DFT results

At the B3LYP-D4/C-PCM with no outer waters level, [Ce(C6H4O2)2(OH)(H2O)]²⁻(aq) (roughly trigonal prismatic, doublet, ligand bound by 4 phenolic O; ligand, in any protonation state: catecholate) shows a maximum harmonic vibrational wavenumber of 3824 cm⁻¹.
At the B3LYP-D4/C-PCM with no outer waters level, [Sc(SO4)(OH)(H2O)5]⁰(aq) (pentagonal bipyramidal, singlet, ligand bound by 1 sulfuryl O; ligand, in any protonation state: sulfate) shows a maximum harmonic vibrational wavenumber of 3839 cm⁻¹.
At the B3LYP-D4/C-PCM with no outer waters level, [CrI(H2O)5]²⁺ dissolved in water (spin-3/2 octahedral complex) shows a maximum harmonic vibrational wavenumber of 3790 cm⁻¹.